Computed values

1. WP, (11-20) thin film, ~10 Å thick: DFT-PBEsol density of states within about 0.2 eV of the Fermi level 0.721 states/eV per atom
2. (10-10) V2AlC MAX phase surface, film thickness 7.6 Å: DFT (LDA) density of states within about 0.2 eV of the Fermi level 0.936 states/eV per atom
3. (010) TiVSi2 surface in Cmmm, orthorhombic, film thickness 4.2 Å: DFT-PBE density of states within about 0.2 eV of the Fermi level 0.798 states/eV per atom
4. L12 TiZn3 in Pm-3m: DFT-PBE density of states within about 0.2 eV of the Fermi level 0.771 states/eV per atom, mean Fermi velocity 3.598 10⁵ m/s
5. HfTaSi in Fmmm, orthorhombic: DFT-PBE density of states within about 0.2 eV of the Fermi level 0.567 states/eV per atom
6. (110) V2ZnAl surface in P4/mmm, tetragonal, film thickness 9.1 Å: DFT-PBEsol density of states within about 0.2 eV of the Fermi level 0.804 states/eV per atom
7. (100) CoCu surface in C2/m, monoclinic, film thickness 12.1 Å: AM05 density of states within about 0.2 eV of the Fermi level 0.923 states/eV per atom, spin polarisation near the Fermi level -62.09 %, largest spin moment on one atom 1.610 μB
8. Pt2Ga3 in P-3m1, trigonal: optB88-vdW density of states within about 0.2 eV of the Fermi level 0.223 states/eV per atom
9. HfSn, (11-20) thin film, thickness of about 8 Å, with substitution of the outermost Hf by Rh: DFT (LDA) density of states within about 0.2 eV of the Fermi level 0.597 states/eV per atom
10. Cs4NF in C2/m, (010) surface, 9.0 Å film: WC (remark: doubtful) density of states within about 0.2 eV of the Fermi level 0.330 states/eV per atom
11. (100) CaNiZnP2 surface in I-4m2, tetragonal, film thickness 5.8 Å: PBE+rVV10L density of states within about 0.2 eV of the Fermi level 0.452 states/eV per atom
12. PtGe2 in Pnnm, (100) surface, 14.4 Å film: rSCAN density of states within about 0.2 eV of the Fermi level 0.411 states/eV per atom
13. Nb2RuPt in P4/mmm, (110) surface, 6.0 Å film: DFT (LDA) density of states within about 0.2 eV of the Fermi level 1.065 states/eV per atom
14. (111) CaF2-type CoSi2 surface, film thickness 9.2 Å: DFT (LDA) density of states within about 0.2 eV of the Fermi level 0.649 states/eV per atom
15. ZrGa3, (100) thin film, thickness of about 10 Å, with substitution of the outermost Ga by Si: DFT (LDA) density of states within about 0.2 eV of the Fermi level 0.287 states/eV per atom
16. Ru2CuAl6 in C2/m, (100) surface, 16.7 Å film: DFT-r2SCAN density of states within about 0.2 eV of the Fermi level 0.307 states/eV per atom